DFT results

With rev-vdW-DF2, we obtain for SiHCl3(ads) → SiHCl2(ads) + Cl(ads) on MoSi2(112) (tetragonal, Si termination, Br precoverage 6.5 nm⁻²) (cell cross-section 1.24 nm^2) (remark: the layer has a lower arrangement that the search missed; the barrier may be too high, as the path starts above the reactants' lowest state; the surface itself rearranges; counts from the reactant's rearranged layer; the top may be too high, as its layer is in a higher form than the reactant's) a Si-Cl separation at the saddle point for the dissociating bond of 2.35 Å, a rigid-slab imaginary frequency at the first-order saddle point, given as a positive number of 70 cm⁻¹, a total net Bader charge of the adsorbed species in the TS geometry of -0.39 e and a ΔE_ZPE‡ for the forward reaction of -0.03 eV.
With rev-vdW-DF2, we obtain for the reaction SiCl4* → SiCl3* + Cl* on Si-terminated Mo3Si(110) precovered with 3.7 N(CH3)2 per nm² (1.35 nm² cell) (remark: the search may have missed a lower arrangement of the layer; DFT didn't follow the whole path) a Si-Cl separation at the saddle point for the dissociating bond of 2.13 Å, a rigid-slab imaginary frequency at the first-order saddle point, given as a positive number of 108 cm⁻¹, a total net Bader charge of the adsorbed species in the TS geometry of -0.24 e and a ΔE_ZPE‡ for the forward reaction of -0.02 eV.